- adsorbed SiH₂Cl₂ on NiSi(111) (mixed Ni/Si termination, 2.6 Si/nm² preadsorbed), supercell area of 1.16 nm²: rev-vdW-DF2 Cl-Si bond length within the adsorbate 2.06 Å, Si-H bond length within the adsorbate 1.48 Å
- Co/Si-terminated CoSi₂(110) with adsorbed cyclo-CH₂CH₂CH₂CHCH: rev-vdW-DF2 shortest bond from adsorbate C to surface Si 1.93 Å, longest C-C bond length within the adsorbate 1.56 Å
- a-InZnO (In:Zn = 5:1), O atom (bonded to 3 In; 3.65 Å from the defect) at interstitial H (charge -1; as a hydroxyl; nearest metals In at 2.6 Å, In at 2.7 Å, In at 2.8 Å, In at 2.9 Å and In at 2.9 Å): DFT (r2SCAN) (remark: not checked against measurements; a learned potential made the glass; it may ionize in a larger cell; metals trap two of the electrons, and in HSE06 such forms are almost never as stable as charge +1; includes a lasting rearrangement of the glass; without the cell's charged background, about 0.2 eV higher per unit of positive charge; with the core hole its sign may differ) initial-state O 1s binding-energy shift (relative to its element's mean in the defect-free film) 0.21 eV, initial-state O 1s binding-energy shift (relative to the same atom without the defect) 0.06 eV
- (001) face of silicon (2×1 structure, rest of the surface covered with H), band of the bend of SiH bonded to Ge and two Si (2 modes per cell) at the reacting site after the step SiH4(g) → SiH3* + H* (at the two atoms of one dimer (bare Si and bare Ge)), 2.4 nm² surface cell: r2SCAN+rVV10 (remark: the product may have lower forms) harmonic wavenumber (intensity-weighted mean) 622 cm-1, harmonic wavenumber with D in place of H 461 cm-1
- gas-phase reaction SiHCl3 + NH3 → SiCl3(NH2) + H2: CCSD(T)//PBE0-D3(BJ) (remark: not checked against measurements; the barrier from the reactants' complex may be much higher) activation enthalpy at 298 K (one step, from separated reactants) 163.6 kJ/mol
- one Y atom on free-standing graphene with a six-atom hole (one ring) whose 6 rim atoms are replaced by O: r2SCAN+rVV10 (remark: this method missed its lab check) binding energy (at its deepest site, against the free atom, positive if bound) 2.56 eV, energy relative to bulk Y (at its deepest site) 1.77 eV, energy relative to an adatom on the pristine sheet (at its deepest site) -0.82 eV
- rhodium in Fm-3m, self-supporting film (orientation (110), thickness 0.67 nm), 5-atomic-layer slab, ordered H adsorption on the top side at 9.8 × 10¹⁴ atoms/cm², conduction along [1-10] at 300 K, site-projected within atomic spheres: DFT (r2SCAN) (remark: magnetic here, unlike the bulk, perhaps spuriously; functionals differ widely on its moments) share of the ballistic conductance (on the adsorbed H) 0.2 %, share of the ballistic conductance (layer 1 from the top) 20.9 %, share of the ballistic conductance (layer 2 from the top) 24.6 %, share of the ballistic conductance (layer 3 from the top) 15.0 %, share of the ballistic conductance (layer 4 from the top) 20.1 %, share of the ballistic conductance (layer 5 from the top) 19.2 %
- Ti(cyclo[CCHCHCHCH])Cl3 adsorbed on Al-terminated γ-TiAl(110): RPBE//rev-vdW-DF2 (remark: the same calculation in rev-vdW-DF2 missed its lab check) formation energy (against Ti(s), CH4(g), HCl(g) and H2(g)) 2.29 eV
- low-density a-InGaZnO₄ (ρ = 4.75 g/cm³), O atom (neighbours Zn at 1.94 Å (which has 4 O), Ga at 1.95 Å (4 O), In at 2.13 Å (5 O), In at 2.44 Å (5 O); 2.93 Å from the defect) at an O vacancy (charge +1; the missing O was bonded to 1 In and 3 Zn; nearest metals In at 2.1 Å, Zn at 2.1 Å, Zn at 2.4 Å, Zn at 3.0 Å and Zn at 3.1 Å): DFT (r2SCAN) (remark: not checked against measurements; a learned potential made the glass; it may ionize in a larger cell; this form is never the stable one in HSE06) isotropic ¹⁷O hyperfine coupling -75.8 MHz, principal ¹⁷O hyperfine value (smallest in size) -70.0 MHz, principal ¹⁷O hyperfine value (middle in size) -70.4 MHz, principal ¹⁷O hyperfine value (largest in size) -87.1 MHz
- 4H-SiC in P63mc, Te on C's site, 4H polytype, quasi-cubic (k) C site, neutral, 1e20 defects/cm³: r2SCAN + T-matrix and Boltzmann transport (remark: this method missed its lab check) lattice thermal conductivity at 300 K (perpendicular to c) 141 W/(m K), lattice thermal conductivity at 300 K (along c) 127 W/(m K)
- isolated neutral Nb–I atom pair, lowest-energy electronic solution found, head-on encounter, energy as ECM: scalar-relativistic PBE0 (remark: not checked against measurements) distance of closest approach (at 1 eV) 2.038 Å, distance of closest approach (at 3 eV) 1.957 Å, distance of closest approach (at 10 eV) 1.784 Å, distance of closest approach (at 30 eV) 1.552 Å, distance of closest approach (at 100 eV) 1.250 Å, distance of closest approach (at 300 eV) 0.968 Å
- CoAl in Pm-3m, free-standing 4.99 nm thick (110) film, 25 atomic layers, 300 K, current along [1-10]: r2SCAN on rescaled PBEsol geometries (remark: not checked against measurements) ballistic conductance per width 21.4 G₀/nm, ballistic conductance per cross-sectional area 0.333 ×10¹⁵ S/m², ratio to the bulk's ballistic conductance per area 0.877, ratio to the bulk's conductivity (at the same constant relaxation time) 0.739
- pseudomorphic Ru on Mo(110): r2SCAN+rVV10 lower principal misfit strain (positive if stretched) (against its own hcp (0001)) -4.8 %, higher principal misfit strain (positive if stretched) (against its own hcp (0001)) 16.6 %, biaxial misfit strain (positive if stretched) (against bcc (110) at the same volume per atom) 5.1 %
- zinc-blende GaN with charge-compensating vacancies on 4.17% of the cation sublattice and 4.17% of the N sublattice, Ga₄₆N₄₆ cell at its equilibrium lattice parameters: HSE06 on r2SCAN+rVV10 geometries (remark: not checked against measurements) energy relative to the wurtzite phase 34.8 meV per formula unit
- AlN(0001) with 0.75 ML OH and 0.25 ML H₂O on the top-layer Al atoms, band of the bend of OH bonded to Al (mixed with the Al-O stretch of OH bonded to Al; torsion of OH2 bonded to Al; the lower in wavenumber of 2 such; 7 modes per cell), 1.0 nm² surface cell: DFT (PBEsol) (remark: the slab has an unscreened polarization field) harmonic wavenumber (intensity-weighted mean) 792 cm-1
- gas-phase reaction W(OtBu)6 + H2O → W(OH)(OtBu)5 + tBuOH: transition-state theory on r2SCAN-D4//PBE0-D3(BJ) (remark: not checked against measurements; the barrier from the reactants' complex may be much higher) log10 of the rate per molecule in s⁻¹ under 100 Pa of the co-reactant (200 °C) -16.0, log10 of the rate per molecule in s⁻¹ under 100 Pa of the co-reactant (300 °C) -13.1, log10 of the rate per molecule in s⁻¹ under 100 Pa of the co-reactant (400 °C) -11.0
- the reaction CuI* + Al* → AlI* + Cu* on Cu(111): rev-vdW-DF2 (remark: close to its periodic image, so may depend on the cell's size) Cu-I distance in the transition state (breaking bond) 4.58 Å, I-Al distance in the transition state (forming bond) 3.25 Å, magnitude of the transition state's imaginary frequency (rigid slab) 29 cm-1, net Bader charge on the adsorbate in the transition state 0.39 e
- Ta at the Σ5 (210)[001] symmetric tilt grain boundary in fcc Ir, substituting for Ir, 3.03 solute atoms per nm²: PBEsol + SOC + Landauer transport (remark: the same calculation in r2SCAN missed its lab check on pure metals' clean boundaries; may not be converged) specific resistance added to the clean boundary's 0.211 fΩ m², specific resistance 0.708 fΩ m², mean electron reflection probability 58.1 %, Landauer conductance per area 0.8206 ×10¹⁵ S/m²
- gas-phase dissociative electron attachment e⁻ + GaMe2(dmae) → GaMe2⁻ + dmae, dmae: 2-dimethylaminoethoxo: r2SCAN-D4//ωB97X-D3(BJ) (remark: not checked against measurements) thermochemical threshold energy at 0 K 3.44 eV
- I⁻ + ZrCl₃ dissociation channel of isolated ZrCl₃I⁻: ωB97M-V//ωB97X-D3(BJ) (remark: not checked against measurements) dissociation energy at 0 K 2.20 eV
- Si–Ge oxidation by HO₂⁻(aq) in SiGe modeled as the SiH(GeH₃)(SiH₃)-GeH₃ cluster, stepwise oxidative pathway, 1 M etchant, 3 added explicit waters: ωB97M-V/SMD//B3LYP-D4 (remark: this method missed its lab check) Gibbs energy of the reactant complex relative to the separated reactants (25 °C) 17.1 kJ/mol, Gibbs energy of the first transition state relative to the separated reactants (Si-O forms, 25 °C) 35.2 kJ/mol, Gibbs energy of the intermediate relative to the separated reactants (adduct, 25 °C) 16.4 kJ/mol, Gibbs energy of the second transition state relative to the separated reactants (Ge-O forms, Si-Ge breaks and O-O breaks, 25 °C) 52.7 kJ/mol, Gibbs energy of the product complex relative to the separated reactants (25 °C) -404.7 kJ/mol
- the gas-phase dissociative electron attachment e⁻ + Et2S2 → CH3CHSSCH2CH3 + H⁻, parent molecule: diethyl disulfide: B2GP-PLYP-D3(BJ)//ωB97X-D3(BJ) (remark: not checked against measurements) thermochemical threshold energy at 0 K 3.40 eV
- gaseous InCl3(CO), name: carbonyltrichloroindium: ωB97M-V//ωB97X-D3(BJ) (remark: not checked against measurements) vertical ionization energy 11.58 eV, adiabatic ionization energy 10.63 eV, vertical electron affinity 0.50 eV
- La3Sn5 in Cmcm, r2SCAN structure, axes b < a < c: r2SCAN + SOC mean Fermi velocity 3.14 ×10⁵ m/s
- post-reaction complex of the ligand exchange Al(CH₃)₂Cl + Zn(C₂H₅)₂ → Al(C₂H₅)(CH₃)₂ + Zn(C₂H₅)Cl in the gas phase, in the singlet electronic state: PW6B95-D3(BJ)//ωB97X-D3(BJ) (remark: not checked against measurements) enthalpy at 298 K relative to the separated reactants -72.6 kJ/mol
- an adlayer of atomic F on Al/Ni-terminated NiAl(110), 0.94 nm² cell: rev-vdW-DF2 (remark: not checked against measurements; lies above a mixture of thinner and denser layers in rev-vdW-DF2) mean formation energy per adsorbate (4.3 per nm², against F2(g)) -3.79 eV, mean formation energy per adsorbate (6.4 per nm², against F2(g)) -3.74 eV, mean formation energy per adsorbate (8.5 per nm², against F2(g)) -3.75 eV, mean formation energy per adsorbate (10.7 per nm², against F2(g)) -3.76 eV
- freestanding ZrO₂ membrane with (100) faces and 8 cation layers, derived from the tetragonal P42/nmc polymorph, H₂O adsorbed on both surfaces at 3 per 37 Å² each, indexed to lattice parameters 3.6, 3.6 and 5.2 Å: r2SCAN+rVV10 (remark: not checked against measurements; some molecules are loosely bound and turn easily; sensitive to the arrangement of H; the k-mesh can miss a band edge) ionisation energy (mean of both faces) 6.53 eV, electron affinity (mean of both faces) 1.96 eV, calculated band gap (counting any surface states) 4.6 eV
- (0001) surface of rhenium carrying 1.0 F per nm² on the terrace, etch step *ReO3 + *F → ReO3F(g) (the Re is an adatom, and takes F from the terrace), 1.05 nm² supercell: RPBE//r2SCAN+rVV10 (remark: not checked against measurements) reaction energy (to the separated products) 0.75 eV
- the gas-phase protolysis SiH3N(CH3)2 + HCOOH → SiH2(N(CH3)2)(OCHO) + H2: ωB97M-V//ωB97X-D3(BJ) reaction enthalpy at 298 K -101.3 kJ/mol, Gibbs energy of reaction at 100 °C and 1 bar -81.7 kJ/mol, Gibbs energy of reaction at 200 °C and 1 bar -76.5 kJ/mol, Gibbs energy of reaction at 300 °C and 1 bar -71.6 kJ/mol, Gibbs energy of reaction at 400 °C and 1 bar -67.0 kJ/mol
- β-silicon nitride, O_N-Oᵢ associate, charge state -3, at the N site coordinated by 3 Si at 1.73–1.74 Å: DFT (r2SCAN) (remark: such values missed their lab check) initial-state N 1s binding-energy shift from the perfect crystal (one atom 2.6 Å from the defect's centre) -2.15 eV, initial-state N 1s binding-energy shift from the perfect crystal (one atom 2.7 Å from the defect's centre, the lower in value of 2 sorts there) -2.02 eV, initial-state N 1s binding-energy shift from the perfect crystal (one atom 2.7 Å from the defect's centre, the higher in value of 2 sorts there) -1.66 eV, initial-state N 1s binding-energy shift from the perfect crystal (one atom 2.8 Å from the defect's centre) -2.48 eV, initial-state N 1s binding-energy shift from the perfect crystal (one atom 2.9 Å from the defect's centre, the lower in value of 2 sorts there) -2.04 eV, initial-state N 1s binding-energy shift from the perfect crystal (one atom 2.9 Å from the defect's centre, the higher in value of 2 sorts there) -1.88 eV
- amorphous In-Ga-Zn-O (In:Ga:Zn = 1:1:2), In atom (bonded to 5 O and 1 H; to 5 O without the defect; 1.91 Å from the defect) at interstitial H (charge -1; as H on metal; nearest metals Zn at 1.7 Å, In at 1.9 Å, Zn at 3.2 Å, Ga at 3.3 Å and Ga at 3.3 Å): LAK on r2SCAN geometries (remark: such values missed their lab check, which had only other elements; a learned potential made the glass; usually not the lowest form at this charge) quadrupole coupling C_Q of ¹¹⁵In 157 MHz
- amorphous In-Ga-Zn oxide (In:Ga:Zn = 2:1:2), O atom (neighbours In at 2.05 Å (which has 6 O), In at 2.14 Å (5 O), In at 2.17 Å (4 O); 2.58 Å from the defect) at an O vacancy holding two H (charge 0; as two H on metals; the missing O was bonded to 2 In and 2 Zn; nearest metals In at 2.2 Å, In at 2.2 Å, Zn at 2.6 Å, Zn at 3.1 Å and In at 3.7 Å): r2SCAN ΔSCF (remark: not checked against measurements; a learned potential made the glass) core-level O 1s binding-energy shift (relative to its element's mean in the defect-free film) -0.78 eV